{"formula": "Ba3Lu2O5S", "sg": "P4/mmm, tetragonal", "xc": "DFT-r2SCAN", "hole eff. mass (ab plane) [m_e]": 1.1}
{"formula": "Ca2MnS3", "sg": "Pnma, orthorhombic", "xc": "DFT-r2SCAN", "m_h* along b [m_e]": 6.2, "hole effective mass along the a axis [m_e]": 6.7, "hole effective mass along c [m_e]": 11}
{"formula": "SrCa2Se3", "sg": "P-3m1, trigonal", "xc": "r2SCAN+rVV10", "hole eff. mass (ab plane) [m_e]": 0.79, "hole effective mass along c [m_e]": 0.76}
{"formula": "Rb3AlSb2", "sg": "Ibam, orthorhombic", "xc": "r2SCAN+rVV10", "hole effective mass along c [m_e]": 0.58, "hole effective mass along the a axis [m_e]": 0.80, "m_h* along b [m_e]": 26}
{"formula": "Na2CrZr2Se6", "sg": "C2/m, monoclinic", "xc": "DFT-r2SCAN", "m_h* along b [m_e]": 2.1, "hole effective mass at 10° from the a axis [m_e]": 2.3, "effective mass of holes at 10° to the ab-plane normal [m_e]": 8.1}
{"formula": "ordered Ba0.5Ca0.5Se", "sg": "P6_3/mmc, hexagonal", "xc": "r2SCAN+rVV10", "hole eff. mass (ab plane) [m_e]": 1.2, "hole effective mass along c [m_e]": 0.23}
{"formula": "SrBePaN3", "sg": "P2_1/m, monoclinic", "xc": "DFT-r2SCAN", "[101] hole mass [m_e]": 0.84, "m_h* along b [m_e]": 1.7, "hole mass along an axis tilted 3° from [10−1] [m_e]": 5.5}
{"formula": "AgN2Br", "sg": "Amm2, orthorhombic", "xc": "r2SCAN+rVV10", "hole effective mass along c [m_e]": 0.35, "m_h* along b [m_e]": 0.82}
{"formula": "Cs5KH6", "sg": "C2/m, monoclinic", "xc": "r2SCAN+rVV10", "hole effective mass at 8° from the a axis [m_e]": 0.85, "effective mass of holes at 8° to the ab-plane normal [m_e]": 0.91, "m_h* along b [m_e]": 0.92}
{"formula": "Co2(SO4)3", "sg": "R-3c, rhombohedral", "xc": "r2SCAN+U", "hole eff. mass (ab plane) [m_e]": 1.7, "hole effective mass along c [m_e]": 20}
{"formula": "Tl2SnCl5F", "sg": "I4mm", "xc": "r2SCAN+rVV10", "hole eff. mass (ab plane) [m_e]": 1.2, "hole effective mass along c [m_e]": 0.54}
{"formula": "CaAl2SiO6", "sg": "P1, triclinic", "xc": "DFT-r2SCAN", "hole mass along an axis tilted 3° from [10−1] [m_e]": 6.8, "effective mass of holes at 28° to the bc-plane normal [m_e]": 33}
{"formula": "PaNbO5", "sg": "P222_1, orthorhombic", "xc": "DFT-r2SCAN", "hole effective mass along the a axis [m_e]": 0.98, "hole effective mass along c [m_e]": 2.2, "m_h* along b [m_e]": 40}
{"formula": "BiScTe3", "sg": "R3m, rhombohedral", "xc": "r2SCAN+rVV10", "hole eff. mass (ab plane) [m_e]": 0.60, "hole effective mass along c [m_e]": 0.36}
{"formula": "C11H21O2P", "sg": "P-1, triclinic", "xc": "r2SCAN+rVV10", "hole effective mass along the a axis [m_e]": 1.7, "hole mass along an axis tilted 7° from [01−1] [m_e]": 38}
{"formula": "Na4AgBr5", "sg": "R-3m", "xc": "r2SCAN+rVV10", "hole eff. mass (ab plane) [m_e]": 2.0}